Computed values

optB88-vdW predicts that a neutral mercury-on-palladium antisite defect (11-fold site) in Pd5HgAs (space group P4/mmm) (28-site supercell) has a mean density of states in a window of roughly ±0.4 eV centred on E_F of 0.312 states/eV per atom. PBEsol gives FeCoNi3 (space group I4mm) a magnetic moment per atom of 1.18 μB/atom. TASK gives substitutional indium on the copper site in chalcopyrite-type CuPN2 (1 in every 8 substituted) a calculated largest E_g near the Fermi energy of 0.892 eV and a calculated energy gap between occupied and unoccupied states of 0.367 eV. HSE06+D3(BJ) predicts that Te substituting for S (site 4 of 4) in In3GaSe2S2 (space group P3m1) (1 in 12) has a calculated largest E_g near the Fermi energy of 1.395 eV and a calculated energy gap between occupied and unoccupied states of 1.395 eV. r²SCAN+SOC predicts that Mg9InSn2 (space group P4/mmm) (remark: doubtful) has a mean density of states in a window of roughly ±0.4 eV centred on E_F of 0.328 states/eV per atom. HSE06 predicts that B2InP2As (space group Pmm2) has a calculated energy gap of 0.50 eV. SevenNet-0 (machine-learned potential) gives a neutral Zn vacancy (site 1 of 4) in HgZn2SSe2 (space group Pm) (24-atom cell, from the pure elements) an E_f of 2.38 eV. r²SCAN+rVV10 gives the (100) surface of Zr2Si (space group I4/mmm) (5.8 Å film) a workfunction of 3.57 eV. HSE06 gives NpTe (space group Fm-3m) a calculated energy gap of 0.00 eV. HSE06 gives a neutral iridium vacancy defect in LaIr2GeSi (space group I4mm) (25-site supercell) a mean density of states in a window of roughly ±0.4 eV centred on E_F of 0.299 states/eV per atom. SevenNet-0 (machine-learned potential) gives FeCo4Al5 (space group P4/mmm) a VRH shear modulus G of 81.65 GPa, a modulus of elasticity (Hill average) of 214.0 GPa, an elastic modulus C11 of 253.9 GPa, an elastic modulus C12 of 156.5 GPa, an elastic modulus C13 of 153.3 GPa and an elastic modulus C33 of 260.4 GPa. r2SCAN predicts that Au2AgZn4 (space group R-3m) has a calculated energy gap of 0.00 eV. HSE06 predicts that Y2InN (space group R-3m) has a mean density of states in a window of roughly ±0.4 eV centred on E_F of 0.411 states/eV per atom. rVV10 predicts that Sb4S2SeTe3 (space group Cm) has an average interlayer spacing of 9.765 Å. r²SCAN+rVV10 gives substitutional silicon on the gallium site in Sc3Rh4Ga (space group R-3m) (1 in every 4 substituted) a mean density of states in a window of roughly ±0.4 eV centred on E_F of 0.377 states/eV per atom. PBEsol predicts that a neutral indium vacancy defect in InGaF6 (space group P-31c) (48-site supercell) has a M_tot per cell of 3 μ_B and a highest spin magnetic moment among all atomic sites of 0.464 μ_B. r²SCAN+rVV10 gives a nanosheet of GeBi2S4 (space group R-3m) (thickness of 2 layers) an ionization potential of 6.16 eV. HSE06 predicts that a (100) slab of MgCd2Hg2Se5 (space group I-4m2) (4.3 Å thin film) has a calculated energy gap of 2.28 eV. HSE03 predicts that the (001) surface of Sc6Rh5Ge (space group Immm) (20.5 Å film) (remark: doubtful: it includes the strain energy of another functional's geometry) has a γ_surf of 1.63 J/m2. HSE06 predicts that a (11-20) slab of GdCuO2 (space group R-3m) (7.2 Å thin film) has a highest spin magnetic moment among all atomic sites of 6.911 μ_B. SG4 gives ScRhCuAl (space group F-43m) a mean density of states in a window of roughly ±0.2 eV centred on E_F of 0.564 states/eV per atom and a Fermi velocity averaged over the Fermi surface of 5.292 10⁵ m/s. r²SCAN+D3(BJ)-ATM predicts that a neutral vanadium vacancy defect in V6PtGa (space group Pm-3) (vs. pure elements, 32 atoms/cell) has an E_f of 2.59 eV. HISS predicts that a (010) slab of ScIn4N5 (space group Cm) (3.5 Å thin film) has a calculated energy gap of 2.48 eV. N12 predicts that a (101) slab of Ti4GeSi (space group P4/mcc) (9.6 Å thin film) has a calculated energy gap of 0.00 eV.